Calculated properties

## ZnSiO₃ [R3c, rhombohedral]
r2SCAN results
remark: doubtful
average lattice thermal conductivity at room temperature: 10.87 W/m·K
κ_L,c(300 K): 11.26 W/m·K
κ_l,avg (300 K, no isotope scattering): 11.10 W/m·K

## gallium aluminum nitride GaAl₂N₃ [P6₃mc, hexagonal], under 8 GPa pressure
PET-OMat-S (machine-learned potential) results
average lattice thermal conductivity at room temperature: 160.3 W/m·K
basal-plane (⊥ c) lattice thermal conductivity at room temperature: 187.6 W/m·K
κ_L,c(300 K): 105.8 W/m·K
κ_l,avg (300 K, no isotope scattering): 169.7 W/m·K

## CsRbLi2S2 [P4mm]
r2SCAN results
average lattice thermal conductivity at room temperature: 1.725 W/m·K
basal-plane (⊥ c) lattice thermal conductivity at room temperature: 2.155 W/m·K
κ_L,c(300 K): 0.865 W/m·K
κ_l,avg (300 K, no isotope scattering): 1.735 W/m·K

## TeO2 [C2], at 4.5 GPa
PET-OMat-S (machine-learned potential) results
average lattice thermal conductivity at room temperature: 2.720 W/m·K
κ_l,avg (300 K, no isotope scattering): 2.732 W/m·K
experiment: TeO2 (paratellurite, P41212) at ambient pressure: thermal conductivity 3 W/(m K) (single crystal)

## B2 BaTe, under 1.5 GPa pressure
PBEsol results
average lattice thermal conductivity at room temperature: 2.432 W/m·K
κ_l,avg (300 K, no isotope scattering): 2.447 W/m·K

## InGa₂AsBi₂ [I-4m2, tetragonal]
r2SCAN results
remark: metallic, and in good metals electrons carry most of the heat; the lattice part leaves out scattering by electrons, so may be too high
average lattice thermal conductivity at room temperature: 3.983 W/m·K
basal-plane (⊥ c) lattice thermal conductivity at room temperature: 4.574 W/m·K
κ_l,avg (300 K, no isotope scattering): 3.998 W/m·K

## ordered Ge₀.₅Si₂.₅N₄ [F-43m, cubic], under 2 GPa pressure
PET-OMAD-S (machine-learned potential) results
average lattice thermal conductivity at room temperature: 84.54 W/m·K
κ_l,avg (300 K, no isotope scattering): 91.25 W/m·K

## Hf2N2S [P-3m1]
PET-MAD-S 1.6 (machine-learned potential) results
average lattice thermal conductivity at room temperature: 11.60 W/m·K
basal-plane (⊥ c) lattice thermal conductivity at room temperature: 13.59 W/m·K
κ_L,c(300 K): 7.622 W/m·K
κ_l,avg (300 K, no isotope scattering): 11.72 W/m·K

## ZrSiO₄ [I4₁/amd, tetragonal]
PET-MAD-S 1.6+D3(BJ) (machine-learned potential) results
average lattice thermal conductivity at room temperature: 24.65 W/m·K
basal-plane (⊥ c) lattice thermal conductivity at room temperature: 22.29 W/m·K
κ_L,c(300 K): 29.38 W/m·K
κ_l,avg (300 K, no isotope scattering): 25.27 W/m·K
experiment: thermal conductivity 5.02 W/(m K) (zircon, ceramic, 298 K), thermal conductivity 0.0401 W/(cm K) (zircon, single crystal, in the basal plane, 318.7 K, natural crystal with some impurity), thermal conductivity 4.05 W/(m K) (zircon, single crystal, along c, 311 K, natural mineral, high vacuum apparatus)

## Al₆BAs₇ [R3m, rhombohedral]
PBEsol results
remark: doubtful: two programs disagree under PBEsol
average lattice thermal conductivity at room temperature: 19.83 W/m·K
κ_L,c(300 K): 18.09 W/m·K
κ_l,avg (300 K, no isotope scattering): 19.85 W/m·K

## ordered AlP₀.₇₅As₀.₂₅ [P-4m2, tetragonal], uniaxially strained by -1.6% along [100]
PET-OMat-S (machine-learned potential) results
average lattice thermal conductivity at room temperature: 43.12 W/m·K
basal-plane (⊥ c) lattice thermal conductivity at room temperature: 48.91 W/m·K
κ_L,c(300 K): 31.53 W/m·K
κ_l,avg (300 K, no isotope scattering): 43.12 W/m·K

## GeSi₅ [I-4m2, tetragonal], under 1 GPa pressure
PET-OMat-S (machine-learned potential) results
average lattice thermal conductivity at room temperature: 61.09 W/m·K
basal-plane (⊥ c) lattice thermal conductivity at room temperature: 68.42 W/m·K
κ_L,c(300 K): 46.42 W/m·K
κ_l,avg (300 K, no isotope scattering): 67.48 W/m·K

## B₂NP [Pmn2₁, orthorhombic], uniaxially strained by -0.75% along [010]
PET-OMat-S (machine-learned potential) results
average lattice thermal conductivity at room temperature: 65.38 W/m·K
κ_l,avg (300 K, no isotope scattering): 69.12 W/m·K

## ordered Cd₀.₆Hg₀.₄S₀.₆Se₀.₄ [R3m, rhombohedral]
r2SCAN results
remark: doubtful
average lattice thermal conductivity at room temperature: 1.237 W/m·K
κ_L,c(300 K): 0.621 W/m·K
κ_l,avg (300 K, no isotope scattering): 1.252 W/m·K

## beryllium zinc telluride BeZnTe₂ [Pmc2₁, orthorhombic]
r2SCAN results
average lattice thermal conductivity at room temperature: 16.46 W/m·K
κ_l,avg (300 K, no isotope scattering): 17.61 W/m·K

## alpha-PtO₂ [P6₃mc, hexagonal], biaxially strained by +2% in the (0001) plane
PET-OMat-S+D3(BJ) (machine-learned potential) results
average lattice thermal conductivity at room temperature: 211.8 W/m·K
basal-plane (⊥ c) lattice thermal conductivity at room temperature: 315.9 W/m·K
κ_L,c(300 K): 3.606 W/m·K
κ_l,avg (300 K, no isotope scattering): 225.8 W/m·K

## 1T-ZrS₂
PET-OMat-S+D3(BJ) (machine-learned potential) results
average lattice thermal conductivity at room temperature: 10.88 W/m·K
basal-plane (⊥ c) lattice thermal conductivity at room temperature: 14.53 W/m·K
κ_L,c(300 K): 3.580 W/m·K
κ_l,avg (300 K, no isotope scattering): 11.07 W/m·K
experiment: thermal conductivity 2.22 W/(m K)

## chalcopyrite-type CuPN₂
r2SCAN results
remark: doubtful: two programs disagree under PBEsol
average lattice thermal conductivity at room temperature: 16.27 W/m·K
basal-plane (⊥ c) lattice thermal conductivity at room temperature: 14.91 W/m·K
κ_l,avg (300 K, no isotope scattering): 16.34 W/m·K

## ordered Cd₀.₅Hg₀.₅Se [P3m1, trigonal], superlattice with 3/3 periodicity
r2SCAN results
remark: doubtful
average lattice thermal conductivity at room temperature: 0.835 W/m·K
κ_L,c(300 K): 0.536 W/m·K
κ_l,avg (300 K, no isotope scattering): 0.840 W/m·K

## trigonal Se, uniaxially strained by +2% along [0001]
PET-MAD-S 1.6+D3(BJ) (machine-learned potential) results
average lattice thermal conductivity at room temperature: 1.742 W/m·K
basal-plane (⊥ c) lattice thermal conductivity at room temperature: 0.620 W/m·K
κ_L,c(300 K): 3.986 W/m·K
κ_l,avg (300 K, no isotope scattering): 1.766 W/m·K
experiment: unstrained Se (gray (trigonal), P3121): thermal conductivity 1.31 W/(m K) (in the basal plane, 298 K); unstrained Se (gray, P3121): thermal conductivity 4.52 W/(m K) (along c, 300 K); unstrained Se (hexagonal, P3121): thermal conductivity 2.04 W/(m K) (298 K)

## ordered Zn₀.₂₅Hg₀.₇₅Se₀.₅Te₀.₅ [Cmm2, orthorhombic]
PBEsol results
remark: doubtful
average lattice thermal conductivity at room temperature: 0.570 W/m·K
κ_l,avg (300 K, no isotope scattering): 0.571 W/m·K

## ordered ZnS₀.₅Se₀.₅ [P3m1, trigonal], under 2 GPa pressure
r2SCAN results
average lattice thermal conductivity at room temperature: 18.83 W/m·K
basal-plane (⊥ c) lattice thermal conductivity at room temperature: 19.15 W/m·K
κ_L,c(300 K): 18.19 W/m·K
κ_l,avg (300 K, no isotope scattering): 19.87 W/m·K

## ordered In₀.₇₅Ga₀.₂₅P [Pmm2, orthorhombic]
PET-MAD-S 1.6 (machine-learned potential) results
average lattice thermal conductivity at room temperature: 37.75 W/m·K
κ_l,avg (300 K, no isotope scattering): 38.33 W/m·K

## ordered Mg₀.₄Hg₀.₄Zn₀.₂Te [R3m, rhombohedral]
r2SCAN results
remark: doubtful
average lattice thermal conductivity at room temperature: 1.634 W/m·K
basal-plane (⊥ c) lattice thermal conductivity at room temperature: 1.969 W/m·K
κ_L,c(300 K): 0.965 W/m·K
κ_l,avg (300 K, no isotope scattering): 1.651 W/m·K